First-principles data

amorphous Ga-Zn-O with Ga:Zn = 1:1, mean spectrum of 8 random O atoms, defect-free, quenched sample 3, 1 eV broadening, energy scale calibrated to ZnO's measured peak by r2SCAN with half a core hole (remark: not checked against measurements; a learned potential made the glass) -> oxygen K-shell absorption cross-section σ at the spectrum's only peak 1.32 Mb
β-Ga2O3 (C2/m), S–Zn defect pair (S_{O}–Zn_{Ga}), in its lowest form at each charge by DD-r2SCAN (remark: not checked against measurements) -> defect relaxation volume in charge state +3 at EF = E_VBM 18.8 Å3, charge-state +3 relaxation volume, Fermi level pinned to the conduction band edge 40.4 Å3, rate of change of the formation energy with equibiaxial tensile strain in (001), charge +3, Fermi level at the top of the valence band -89 meV/%, linear coefficient of E_f(ε) for uniaxial stress in the [100] direction, ε > 0 in tension, charge state +3, εF at the VBM 78 meV/%